First-principles data

crystal, space group, system, method, remark, result
Pb2Bi2S3Po2, P-3m1, "Se incorporated on the Po sublattice (Se_Po), 1/8 substitution", vdW-DF-cx, -, computed widest gap in the density of states around E_F 0.259 eV; computed electronic gap between occupied and empty levels 0.259 eV
Cu2GeTe3, P1, "neutral Ge vacancy (site 1 of 4), 24-atom cell", r2SCAN, -, average outward breathing displacement of the defect's nearest neighbours -0.139 Å; largest displacement magnitude among host-lattice atoms 0.189 Å
ZnAg4, Immm, -, r2SCAN, -, mass density 9.909 g/cm^3; average nearest-neighbor distance 2.827 Å; average bond length from Zn to its 12 closest atoms 2.844 Å
Ca4AuZn (110), P4/mmm, slab thickness = 10.3 Å, rev-vdW-DF2, doubtful, density of states within about 0.2 eV of the Fermi energy 1.032 states/eV per atom